Computed values

formula	symmetry	case	method	remark	result
ion-pair production in the gas phase (e + CH2FBr → CH2Br⁺ + F⁻ + e)	-	-	CCSD(T)//ωB97X-D3(BJ)	not checked against measurements	thermodynamic threshold (T = 0 K) 9.86 eV
aqueous cleavage of the Si-O bond of Si(OSi(OH)3)(OH)2-OSi(OH)3 (a cluster model of SiO2) by HF2⁻	-	associative pathway, 3 additional explicit waters, etchant concentration 1 mol/L	ωB97M-V/C-PCM//B3LYP-D4	this method missed its lab check; in ωB97M-V/SMD it lies below a neighboring minimum, so is no barrier from that side	Gibbs free energy of the second transition state (H transfer) relative to the separated reactants at 25 °C 15.5 kJ/mol
bond scission of adsorbed CH3OH that gives CH2OH* and H* on molybdenum (110)	-	-	RPBE//rev-vdW-DF2	not checked against measurements	reaction energy with each species adsorbed separately -0.26 eV
polar orthorhombic (space group No. 29) HfO2 co-substituted with Y (12.5% of cation sites) and Si (6.25% of cation sites) plus compensating O-site vacancies (3.12% of O sites)	-	0 GPa, Hf26Y4Si2O62 quasirandom supercell, single configuration	DFT (PBEsol)	not checked against measurements; the polar phase is strongly distorted	Hill-averaged bulk modulus 151 GPa; arithmetic mean of the Voigt and Reuss shear moduli 78 GPa
amorphous Al2O3 with 7.2 OH/nm²	-	reaction HfCp(OMe)3 → Hf(C5H5)(OMe)2* + OMe* (HfCp(OMe)3 = (cyclopentadienyl)trimethoxohafnium), in-plane cell area 1.11 nm², pressure of the gas 10 Pa	transition-state theory on rev-vdW-DF2//r2SCAN+rVV10	this method missed its lab check on sticking probabilities; a lower path may exist; crowded by its periodic images; one patch of a glass that a learned potential made; the product can fall back, so it assumes a further step that takes 1 s; the slab has a lower form; with estimated vibrations	log10 of the net rate per site in s⁻¹ at 150 °C, ignoring competing reactions -5.0; log10 of the net rate per site in s⁻¹ at 250 °C, ignoring competing reactions -7.6; log10 of the net rate per site in s⁻¹ at 350 °C, ignoring competing reactions -9.4; log10 of the net rate per site in s⁻¹ at 450 °C, ignoring competing reactions -10.7
GaP (gallium monophosphide)	-	O_P, net charge -1 per defect, number density 1 x 10^20/cm^3, scattering by free charge carriers excluded	HSE06 (partly with r2SCAN force constants) + T-matrix and Boltzmann transport	the same calculation in r2SCAN missed its lab check on dopants that give free carriers; the defect's scattering is probably a little low; from a small supercell, whose images affect the defect strongly	lattice contribution to the thermal conductivity at 200 K 55.2 W/m·K; lattice contribution to the thermal conductivity at 400 K 31.2 W/m·K; lattice contribution to the thermal conductivity at 600 K 22.6 W/m·K
Pca2₁ ZrO2 with 18.8% Al on cation sites, compensated by vacancies on 4.69% of O sites	-	0 GPa, Zr26Al6O61 quasirandom supercell, single configuration	r2SCAN+rVV10	not checked against measurements; the polar phase is strongly distorted	Hill-averaged bulk modulus 186 GPa; arithmetic mean of the Voigt and Reuss shear moduli 75 GPa
hydroxylated m-HfO2(-111) (2.3 terminal OH and 2.3 μ-OH per nm²)	-	band of the bend of OH bonded to two Hf (mixed with the Hf-O stretch of OH bonded to two Hf; the 5th highest in wavenumber of 5 such; one mode per cell) at the reacting site after the step (O)2HfCl2* + H2O → (O)2HfCl(OH)* + HCl (earlier: HfCl4 binds at O-H and loses Cl as HCl, then the grafted group loses Cl as HCl to another O-H), 1.3 nm² surface cell	r2SCAN+rVV10	such values missed their lab check in r2SCAN+rVV10; the product may have lower forms	harmonic frequency ω 560 cm⁻¹
Ge–Ge bond scission by HF2⁻ in water for the germanium model cluster Ge(GeH3)2F–GeH3	-	associative pathway, 3 additional explicit waters, etchant concentration 1 mol/L	ωB97M-V/SMD//B3LYP-D4	this method missed its lab check; ωB97M-V's barriers for Ge and SiGe are far above those from measured etch rates	activation free energy at 25 °C (largest rise from the reactants or any earlier minimum) 123.5 kJ/mol; log10(k_Eyring/s⁻¹) per bond at 25 °C with 1 mol/L etchant -8.8; Eyring log(k2/M⁻¹ s⁻¹) per bond at 25 °C and infinite dilution -8.8
Ni2B (dinickel boride)	No. 140	-	DFT (PBEsol)	not checked against measurements	ballistic conductance per unit area across the (001) plane 1.10 ×10¹⁵ S/m²; ballistic conductance per unit area across the (100) plane 0.821 ×10¹⁵ S/m²; ballistic conductance per unit area across the (110) plane 0.886 ×10¹⁵ S/m²; ballistic conductance per unit area across the (101) plane 1.05 ×10¹⁵ S/m²; ballistic conductance per unit area across the (111) plane 1.02 ×10¹⁵ S/m²; ⟨G/A⟩ in the ballistic limit, averaged over all plane normals 0.973 ×10¹⁵ S/m²
Ru (0001), bare	-	full inhibitor layer of diethyl sulfide (bound by Et2S → C2H5S* + C2H5*), 1.57 nm² slab cell, inhibitor loading 2.5 molecules/nm²	optB88-vdW//r2SCAN+rVV10	r2SCAN+rVV10 missed its lab check on layers' densities and losses; this form may be reached only by further steps	average reaction energy per molecule -2.48 eV; reaction energy of putting back the most weakly held molecule -2.35 eV
interstitial oxygen in amorphous gallium zinc oxide (Ga:Zn = 1:5)	-	site optimized at q = 0 to a peroxide unit, with Zn neighbors 1.94 and 2.00 Å from one O and 1.96 and 1.97 Å from the other	HSE06 (relaxed in HSE06)	a learned potential made the glass; not checked against measurements, and a related check on crystals missed; the RPA puts such levels lower in energy; one site in one model	(2-/0) level's depth below the conduction band minimum 1.14 eV
the aqueous half-reaction [Ti(OH)4(H2O)2] + H⁺ + e⁻ ⇌ [Ti(OH)3(H2O)3]	-	-	LC-ωPBE-D3(BJ)/SMD//B3LYP-D4 with no outer waters	the same calculation in ωB97M-V/SMD missed its lab check; the method's mean absolute error on like measurements is 0.44 V	standard redox potential (vs. SHE) -0.25 V
copper vacancy in amorphous Cu50Zr50	-	avg. over sites	r2SCAN meta-GGA	not checked against measurements; a learned potential made the glass; sites were chosen for an easy hop of the host's atom	Cu–vacancy exchange barrier for a neighbouring Cu atom 0.85 eV
W (110), bare	-	reaction [O]* + MoCl5 → Cl* + [O]MoCl4* at a full inhibitor layer of CF3COOH (bound by CF3COOH → C2OF3* + O* + ½ H2; 3.4 per nm²), surface cell area 1.48 nm²	optB88-vdW//r2SCAN+rVV10	not checked against measurements; other bonds change too	final-state energy with products adsorbed, relative to reactants at infinite separation -1.70 eV; ΔE, separated reactants → separated products -0.14 eV
V2H	C2/m	-	optB88-vdW//rev-vdW-DF2	not checked against measurements	harmonic-phonon reaction enthalpy for formation from solid V and H2 gas (298 K, 1 bar) -0.134 eV per atom
amorphous Ta2O5 with 4.7 OH/nm²	-	reaction C5H13O3Si* + H* → C5H14O3Si at a full inhibitor layer of trimethoxy(propyl)silane (bound by Si(nPr)(OMe)3 + H* → SiC5H13O2* + CH4O; 1.6 per nm²), surface cell area 1.27 nm²	rev-vdW-DF2//r2SCAN+rVV10	r2SCAN+rVV10 missed its lab check on layers' densities and losses; a higher saddle may lie on the way; one patch of a glass that a learned potential made; other bonds change too; the slab has a lower form	activation energy barrier 1.40 eV
Si(110):H, one H on each top Si atom, after substituting Br for 9.6 H per nm²	-	1.25 nm² supercell	HSE06//r2SCAN+rVV10	a rebuilt layer, which a real surface needn't reach; r2SCAN+rVV10 missed its lab check on level shifts	energy of the highest occupied electronic state in the slab's upper half, with the vacuum level at zero -6.10 eV; CBM of the slab's upper half vs. vacuum -4.56 eV
bare monoclinic ZrO2(-111)	-	ordered monolayer of the carboxylic acid C5H10O2 (R-COOH → RCOO* + H*, R = butyl, H* on a surface anion), 4.51 molecules per nm², 2 per cell	optB88-vdW on rev-vdW-DF2 geometries	this kind of calculation missed its lab check; such changes were mostly too negative	vacuum level shift ΔE_vac on coating, excluding band bending -0.95 eV
the gas-phase dissociative electron attachment e⁻ + BClBr → BBr + Cl⁻	-	-	r2SCAN-D4//ωB97X-D3(BJ)	not checked against measurements	thermodynamic threshold (T = 0 K) 0.40 eV
elementary step CHCHCHC* + * → CCHCHC* + H* on C54-TiSi2(111) with Si termination	-	-	RPBE//rev-vdW-DF2	not checked against measurements; the surface itself rearranges	reaction energy with each species adsorbed separately 0.46 eV
adsorbed Hf(N(CH3)2) fragment on the mixed Hf–N-terminated (100) facet of HfN	-	-	rev-vdW-DF2	the program warned about an electronic state	d_min(Hf–N), adsorbate Hf to surface N 2.08 Å; nearest-neighbour distance from adsorbate Hf to surface Hf 3.05 Å; d_min(N–Hf), adsorbate N to surface Hf 2.34 Å; hafnium–nitrogen bond length in the adsorbate 2.19 Å; carbon–nitrogen bond length in the adsorbate 1.47 Å
amorphous Si2N2O with surface coverages of 1.7 nm⁻² for NH2, 3.4 nm⁻² for OH and 3.4 nm⁻² for NH	-	reaction N-H* + GeCl4 → N-GeCl3* + HCl, surface cell area 1.18 nm²	optB88-vdW//r2SCAN+rVV10	not checked against measurements; its edge-sharing tetrahedra may be unusually reactive; one patch of a glass that a learned potential made; the slab has a lower form	final-state energy with products adsorbed, relative to reactants at infinite separation -0.45 eV; ΔE, separated reactants → separated products -0.01 eV; desorption energy of the gaseous by-product 0.44 eV
gaseous RuMeCl	-	name: chloro(methyl)ruthenium	PBE0-D3(BJ)//ωB97X-D3(BJ)	not checked against measurements; a ground state's spin is unsure	vertical ionisation energy (VIE) 9.05 eV; AIE 8.10 eV; EA_vert 1.84 eV; adiabatic electron affinity 1.93 eV
GaN (gallium mononitride)	-	Fe_Ga, charge -1, spin 2, about Cs symmetry, nucleus: Ga with 4 N at 1.90 to 1.96 Å, 3.18 Å from the atom with the most spin, mean of 2 alike	PBEsol on HSE06 geometries	not a gapped ground state in this method; the isotropic part lacks core polarization	Fermi contact term for ⁶⁹Ga 6.58 MHz; Ga-69 dipolar hyperfine constant A_dip (A∥ = A_iso + 2A_dip) 0.56 MHz
pair of bare Cu(111) and, as its reference, amorphous SiO2 with 4.1 OH/nm²	-	initial uptake of RuO4 after the inhibitor trimethoxy(phenyl)silane (100 Pa; a full layer wherever it stays), under 10 Pa of precursor	transition-state theory on rev-vdW-DF2//r2SCAN+rVV10 (no better than guessing on published processes)	this method missed its lab check on sticking probabilities; first steps on ideal surfaces, not a film's selectivity; one patch of a glass that a learned potential made; the limits are for a further step that takes 1 s or no time; the slab has a lower form; this approach missed its lab check on selectivity; uptake on Cu(111) may be too high	lower limit of log10 of the uptake-rate ratio Cu(111)/SiO2 at 150 °C 12.2; lower limit of log10 of the uptake-rate ratio Cu(111)/SiO2 at 250 °C 10.7; lower limit of log10 of the uptake-rate ratio Cu(111)/SiO2 at 350 °C 9.6; upper bound on log10 of the uptake-rate ratio, Cu(111) to SiO2, at 150 °C 24.7; upper bound on log10 of the uptake-rate ratio, Cu(111) to SiO2, at 250 °C 23.1; upper bound on log10 of the uptake-rate ratio, Cu(111) to SiO2, at 350 °C 21.9
otherwise H-covered 4H-SiC(000-1) with bilayer steps	-	reaction SiHCl3(g) → SiHCl2* + Cl* (dissociative adsorption) at two neighbouring atoms of a step's edge (bare Si and bare Si), 2.62 nm² cell	transition-state theory on r2SCAN+rVV10	this method missed its lab check on barriers; a lower path may exist; a spin crossing wasn't calculated; a structure isn't fully relaxed; its electronic state is in doubt	log₁₀ of the rate of crossing the barrier from the gas, per free site, in s⁻¹, at p = 1 Torr and T = 1100 °C 2.2; log₁₀ of the rate of crossing the barrier from the gas, per free site, in s⁻¹, at p = 1 Torr and T = 1350 °C 2.3; log₁₀ of the rate of crossing the barrier from the gas, per free site, in s⁻¹, at p = 1 Torr and T = 1600 °C 2.3
wurtzite BeO	P63mc	Mg on Be's site, neutral, 1e20 defects/cm³	HSE06 (partly with r2SCAN force constants) + T-matrix and Boltzmann transport	the same calculation in r2SCAN missed its lab check	mean defect-induced phonon scattering rate at 3 THz 1.0 ns⁻¹; mean defect-induced phonon scattering rate at 4 THz 4.8 ns⁻¹; mean defect-induced phonon scattering rate at 6 THz 110 ns⁻¹; mean defect-induced phonon scattering rate at 8 THz 190 ns⁻¹; mean defect-induced phonon scattering rate at 12 THz 74 ns⁻¹; mean defect-induced phonon scattering rate at 16 THz 58 ns⁻¹
single Ru adatom at a type-A step edge (square microfacet) of Pt(111)	-	-	DFT (PBEsol)	the same calculation in r2SCAN+rVV10 missed its lab check on metal adatoms; one such structure, met by chance	atomic adsorption energy with respect to the isolated atom, once incorporated into or reconstructing the surface -6.681 eV
orthorhombic (Pca2_1) Hf0.5Zr0.5O2(001) ferroelectric capacitor with Mo(110) electrodes at zero bias	-	t = 8 cation layers, cation-ordered, Mo (bcc) strained to lattice-match the film, abrupt monodomain model, P = 0 for cubic fluorite, upper interface with Al on every outermost cation site and 1/2 V_O per site, P down (away from the upper interface)	r2SCAN+rVV10	not checked against measurements	zero-field OOP polarization of the mid-film geometry (ref. cubic fluorite) 42.1 μC/cm2; electric displacement D at the film center 38.9 μC/cm2; out-of-plane strain at the film centre with respect to bulk constrained to the same in-plane lattice 0.3 %; average out-of-plane polar cation–anion displacement in the bulk 0.29 Å
reaction Al(Cp)* → Al* + (Cp)* on Al-terminated γ-TiAl(110)	-	-	RPBE//rev-vdW-DF2	this method puts whole depositions too far uphill	reaction energy with each species adsorbed separately 1.01 eV
gas-phase dissociation InMe2(CH2Ph)⁺ → InMe(CH2Ph)⁺ + CH3	-	-	ωB97M-V//ωB97X-D3(BJ)	not checked against measurements	0 K dissociation energy 1.47 eV